Calculated properties

We ran PBE0 on monoclinic InSbTe3 in P2_1/m, No. 11 (constrained to the BiSbTe3 lattice) (remark: doubtful) and found that its calculated direct band gap is 1.416 eV.
When tetragonal TiGeAs in P4/nmm, No. 129 is calculated with PBEsol, the resistivity ρ at 300 K is 21 μΩ-cm.
When monoclinic ZrTiMo2S8 in Cm, No. 8 is calculated with HSE06+D3(BJ), the bulk modulus B_0 is 59 GPa.
When cubic Ca2PtAu in Fm-3m, No. 225 is calculated with r²SCAN, the density of states within about 0.2 eV of the Fermi energy is 0.461 states/eV per atom, the average electron speed at the Fermi level is 7.110 10⁵ m/s, the G_Hill is 28.30 GPa, the VRH-averaged elastic modulus E is 74.28 GPa, the second-order elastic constant C11 is 99.18 GPa and the second-order elastic constant C12 is 49.49 GPa.
We ran r²SCAN on tetragonal Ba3GaO5 in I4/mcm, No. 140 and found that its crystal density is 6.030 g/cm³, its average distance from each atom to its closest neighbor is 2.233 Å, its lattice parameter along the a axis is 7.224 Å, its unit cell dimension c is 11.85 Å and its average distance from Ga to its 4 nearest neighbors is 1.847 Å.
We ran r²SCAN on monoclinic Cd2Sn2BiAs3 in C2, No. 5 and found that its E_form is -0.1 eV/atom.
We ran optB88-vdW on rhombohedral Al2B3P4As in R3m, No. 160 (remark: doubtful: it includes the strain energy of another functional's geometry) and found that its E_form is -0.3 eV/atom.
When rhombohedral SrSnSe2 in R-3m, No. 166 is calculated with r²SCAN, the mean atomic volume is 30 Å^3/atom.